the reaction ZrS$_{2}$(g) + e⁻ → ZrS⁺(g) + S⁻(g) + e⁻ was studied in CCSD(T)//ωB97X-D3(BJ) (remark: not checked against measurements), where its thermodynamic threshold energy at 0 K equals 9.99 eV. Within ωB97M-V//ωB97X-D3(BJ), the gas-phase DI process e⁻ + In(O$_{2}$CH) → In + O$_{2}$CH⁺ + 2e⁻ accompanied by isomerization of the fragment ion (remark: not checked against measurements) is found to have a thermodynamic threshold energy at 0 K of 11.95 eV. the gas-phase ion-pair formation e⁻ + SiCl(NMe2) → SiCl⁺ + NMe2⁻ + e⁻ was studied in ωB97M-V//ωB97X-D3(BJ) (remark: not checked against measurements), where its thermodynamic threshold energy at 0 K equals 10.73 eV. Within r2SCAN-D4//ωB97X-D3(BJ), dissociative ionization of gaseous RhCl(PF3)2 into Rh(PF3)2 + Cl⁺ + 2 e⁻ by electron impact (remark: not checked against measurements) is found to have a thermodynamic threshold energy at 0 K of 16.86 eV. the gas-phase ion-pair formation e⁻ + Si(OH)3(OMe) → Si(OH)2(OMe)⁺ + OH⁻ + e⁻ was studied in ωB97M-V//ωB97X-D3(BJ) (remark: not checked against measurements), where its thermodynamic threshold energy at 0 K equals 10.57 eV. the gas-phase dissociative electron attachment e⁻ + AlH2(tBu) → AlH2 + tBu⁻ was studied in CCSD(T)//ωB97X-D3(BJ) (remark: not checked against measurements), where its thermodynamic threshold energy at 0 K equals 2.96 eV. Within B2GP-PLYP-D3(BJ)//ωB97X-D3(BJ), the gas-phase dissociative ionization e⁻ + Hnacnac → CH3NC(CH3)CHC(CH3)NH⁺ (rearranged) + CH3 + 2 e⁻ (parent molecule: N,N'-dimethyl-2,4-pentanediimine (enamine)) (remark: this method's mean absolute error is over its lab check's limit) is found to have a thermodynamic threshold energy at 0 K of 7.75 eV. dissociative ionization of gaseous B(OH)$_{2}$ to B(OH)⁺ + OH + 2e⁻ by electron impact was studied in B2GP-PLYP-D3(BJ)//ωB97X-D3(BJ) (remark: not checked against measurements), where its thermodynamic threshold energy at 0 K equals 13.78 eV. Within r2SCAN-D4//ωB97X-D3(BJ), the gas-phase dissociative electron attachment e⁻ + guan → (CH3)2CHNCNCH(CH3)2⁻ + NMe2 (parent molecule: the neutral radical of the N,N'-diisopropyl-2-dimethylamidoguanidinato ligand) (remark: not checked against measurements) is found to have a thermodynamic threshold energy at 0 K of 0.95 eV. Within r2SCAN-D4//ωB97X-D3(BJ), the gas-phase ion-pair formation e⁻ + Co(allyl)(CO)3 → Co(allyl)(CO)2⁻ + CO⁺ + e⁻ (remark: not checked against measurements; the double hybrid and the other functionals disagree) is found to have a thermodynamic threshold energy at 0 K of 14.12 eV. Within PBE0-D3(BJ)//ωB97X-D3(BJ), the gas-phase dissociative ionization e⁻ + AsCl2(NEtMe) → AsCl2 + NEtMe⁺ (rearranged) + 2 e⁻ (remark: not checked against measurements) is found to have a thermodynamic threshold energy at 0 K of 7.72 eV. Within PBE0-D3(BJ)//ωB97X-D3(BJ), the process HCOOH(g) + e⁻ → O$_{2}$CH(g) + H⁺(g) + 2e⁻ (parent molecule: formic acid) is found to have a thermodynamic threshold energy at 0 K of 18.18 eV.